According to r2SCAN+rVV10, Cl at the coincidence interface of Cu(111) with two sheets of 2H-MoS2 (most stable site, one solute atom per 1.04 nm², matched at 19:12 surface cells, rotated by 6.6°, MoS2 strained by -0.2% and -0.2%) (remark: an idealized interface, with no sites tried inside the MoS2) has a shortest Cl-Cu distance from the solute of 2.56 Å, a shortest Cl-S distance from the solute of 3.05 Å, a Bader charge of the Cl solute of -0.60 e, a Hirshfeld magnetic moment of the Cl solute of 0.00 μB and a Voronoi volume of the Cl solute of 13.8 Å³.